Computed values

- SrBaSb (space group I4/mmm): PET-MAD-S 1.6 (machine-learned potential) minimum optical phonon frequency ω_min at the Γ point (imaginary modes negative) 51.41 cm-1
- Mg3Zn3Se5Te (space group #156): DFT-PBEsol calculated direct band gap 0.724 eV
- TiV2NbO8 (space group #10), at 7.5 GPa: WC calculated band-gap energy 0.00 eV
- NiCr2SnO6 (space group #146), +1.5% biaxial strain in the (11-20) plane: DFT-HSE06 maximum site-projected spin moment 2.913 μ_B
- C6H4N2S4 (space group #14): rVV10 onset of the high-absorption region (α ≥ 10/μm) 0.372 eV, reflectance R at λ = 589 nm 20.62 %, 589 nm refractive index 1.609, extinction coefficient k at 589 nm 1.141, 193 nm refractive index 1.487, extinction coefficient k at 193 nm 0.492
- A15 V3Si (space group Pm-3n): DFT-PBEsol a-axis length 4.664 Å, ρ 5.924 g/cm3, nearest-neighbor distance averaged over all atoms 2.401 Å [experimental value: a = 4.71 Å (A15, Cr3Si type), density = 5.67 g/cm³ (A15, fast-neutron irradiated, hydrostatic weighing)]
- Ba2RuCoO6 (space group Fm-3m): DFT-PBEsol magnetic moment 0.53 Bohr magnetons per atom
- ZrSeTe (space group P21/m), at 8 GPa: r²SCAN+D3(BJ) longest Te–neighbour distance in the first coordination sphere 2.836 Å, dilatation ΔV/V -16.35 %
- NaSbSe2 (space group #166): DFT-HSE06 calculated band-gap energy 1.19 eV [experimental value: NaSbSe2 (Fm-3m): band gap = 1.3 eV (298 K, approximate)]
- Rh4PtSi2 (space group #166): DFT-PBEsol (remark: without LO-TO splitting) maximum zone-center phonon frequency (no LO-TO splitting) 332 cm-1
- Mn5Fe2Ni7 (space group #123): DFT-PBEsol calculated band-gap energy 0.00 eV
- Zr4Se5S3 (space group #6): HSE06+D3(BJ) calculated direct band gap 0.937 eV
- Ir8Te5S7 (space group #1): PET-MAD-S 1.6 (machine-learned potential) V/N 18.9 Å³ per atom
- MgMnCoPt (space group #216): DFT-PBEsol minimum optical phonon frequency ω_min at the Γ point (imaginary modes negative) 164.7 cm-1
- BaYAlO4 (space group #74): DFT-HSE06 V/N 14.6 Å³ per atom
- Nb3Pd (space group #223): HISS calculated band-gap energy 0.00 eV
- MgZr2Pt4Zn (space group #160), R3m order with 50% unlike pairs: r²SCAN+SOC electronic density of states near the Fermi level (within about 0.4 eV) 0.493 states/eV per atom
- Rh4Pt (space group #166), on the lattice of Rh4Ni: DFT-r2SCAN calculated band-gap energy 0.00 eV
- Y2Cu4Sb5 (space group #139): DFT-PBEsol calculated band-gap energy 0.00 eV
- NbIrNiAl (space group #131): PET-OMat-S (machine-learned potential) C11 324.5 GPa, C12 107.4 GPa, C13 148.8 GPa, C33 307.3 GPa, C44 73.18 GPa
- C18H4F4N4S4 (space group #2): HSE06+D3 longest H–neighbour distance in the first coordination sphere 1.083 Å
- CuAgAs2O4 (space group #1): evGW0@PBEsol calculated band-gap energy 3.69 eV
- B2 ruthenium aluminide, +3% shear strain between [001] and [110]: DFT-r2SCAN electronic density of states near the Fermi level (within about 0.2 eV) 0.747 states/eV per atom, Fermi velocity averaged over the Fermi surface 5.840 10⁵ m/s, E(ε) − E(0) 5.130 meV/atom, shear stress component 4.155 GPa
- Nb2VS4Te2 (space group #156): r²SCAN+D3(BJ) ρ 5.257 g/cm3, nearest-neighbor distance averaged over all atoms 2.547 Å, a-axis length 3.393 Å, unit-cell edge length c 19.65 Å, average nearest-neighbor distance at the 6-coordinate Nb site 2.486 Å
- MgCo2BiO6 (space group #146), -3% biaxial strain in the (0001) plane, other dimensions held: PBEsol+DMFT largest lasting magnetic moment of any d shell in the paramagnetic regime 0.156 μ_B, largest equal-time local magnetic moment of any d shell 1.219 μ_B, quasiparticle mass renormalization 1.221
- Cr5Si (space group #164): MACE-MPA-0 (machine-learned potential) V/N 11.5 Å³ per atom
- Sr2LaNbO6 (space group #12): DFT-r2SCAN (remark: doubtful) effective mass of electrons 0.93 m_0
- C6Cl2P2S4 (space group #14): r²SCAN+D3(BJ) ΔH_f 0.09 eV per atom
- ZnInGaO4 (space group Imma): GW (G0W0 from HSE06) calculated band-gap energy 3.93 eV [experimental value: ZnInGaO4 (R-3m): band gap = 3.5 eV (single crystal)]
- Cs2IrF5 (space group #123): PET-OMat-S (machine-learned potential) C44 8.06 GPa, frequency of the highest optical mode at Γ in the computed cell 539.9 cm-1, isotropic Poisson ratio (VRH) 0.287, longitudinal wave speed c_L in a polycrystal 2.701 km/s, isotropic aggregate V_S 1.475 km/s, Debye temperature from elastic constants 171.7 K
- In2AlP2As (space group Cm), on the lattice of In2GaP2As: DFT-PBEsol Debye temperature from elastic constants 316.7 K
- K2ThF6 (space group P-62m): DFT-r2SCAN V/N 15.8 Å³ per atom